Calculated properties

r2SCAN+rVV10 run on EuB₂O₃F₂ (P6₃cm) (remark: the magnetic order is undecided) finished: net spin moment = 0.88 μ_B/atom
DFT-r2SCAN run on V4RhPtB4 (Pmmm) finished: net spin moment = 0.00 μ_B/atom
DFT-r2SCAN run on ScAlSi (Pnma) finished: net spin moment = 0.00 μ_B/atom
r2SCAN+rVV10 run on CaU₃Sb₂Te₃ (P6₃/mcm) finished: net spin moment = 1.03 μ_B/atom
HSEsol run on Li₂PbF₆ (P4₂/mnm) finished: net spin moment = 0.00 μ_B/atom
DFT-r2SCAN run on Pd2NiSi (Pnma) finished: net spin moment = 0.00 μ_B/atom
r2SCAN+rVV10 run on Rb2HgNiCl6 (Fm-3m) finished: net spin moment = 0.00 μ_B/atom
DFT-PBE run on NbPt₃ (P6₃/mmc) finished: net spin moment = 0.00 μ_B/atom
DFT-r2SCAN run on KGaI2 (P4/mmm) finished: net spin moment = 0.00 μ_B/atom
r2SCAN+rVV10 run on BaMgSb (P4/nmm) finished: net spin moment = 0.31 μ_B/atom
DFT-r2SCAN run on Cu4NiGe2S7 (C2) finished: net spin moment = 0.00 μ_B/atom
DFT-r2SCAN run on CsBa₂Cr₂F₁₁ (I4/mmm) finished: net spin moment = 0.00 μ_B/atom
DFT-r2SCAN run on hexagonal LaCl₃ finished: net spin moment = 0.00 μ_B/atom
DFT-r2SCAN run on CsFeS₂ (I4̄2d) finished: net spin moment = 0.00 μ_B/atom
DFT-r2SCAN run on LuZrAs (I4/mmm) finished: net spin moment = 0.00 μ_B/atom
DFT-PBE run on CsCl-type MgRh finished: net spin moment = 0.00 μ_B/atom
DFT-r2SCAN run on VRu₂Rh (Cmcm) finished: net spin moment = 0.10 μ_B/atom
DFT-r2SCAN run on Pr₂FeIrO₆ (P2₁/c) (remark: 4f moments left out) finished: net spin moment = 0.00 μ_B/atom
r2SCAN+rVV10 run on ZnGa₂Te₄ (I4̄2m) finished: net spin moment = 0.00 μ_B/atom
r2SCAN+U+rVV10 run on NaMnPO₄·H₂O (Pmn2₁) finished: net spin moment = 0.00 μ_B/atom
DFT-PBE run on Gd₃MnI₃ (P2₁/m) finished: net spin moment = 0.00 μ_B/atom
DFT-HSE06 run on Hf₂O₃(OH)₂ (P2₁/m) finished: net spin moment = 0.00 μ_B/atom
r2SCAN+rVV10 run on PbTiBr6 (R-3) finished: net spin moment = 0.00 μ_B/atom
r2SCAN+U run on CdV₂(P₂O₇)₂ (P1̄) (remark: the magnetic order is undecided) finished: net spin moment = 0.19 μ_B/atom